formula, symmetry, system, functional, result
HfTa2Al4, I4/mmm, -, HSE06 hybrid DFT, volume per atom 17 Å³/atom
K3La3S3Te2Se, Cm, -, GGA-PBEsol, formation energy -1.7 eV/atom
AgCuZnSiSe4, I-4, +0.5% equibiaxial strain in (100), r2SCAN meta-GGA, lowest optical-branch frequency at the BZ center (negative for an imaginary mode) 47.61 1/cm
Ba3InO4F, I4/mcm, -, vdW-DF3-opt2, electron effective mass 0.45 m_0